Simulation summary

## Ni₃Ag₂In in No. 5
hybrid DFT (HSE06) results
calculated band gap: 0.00 eV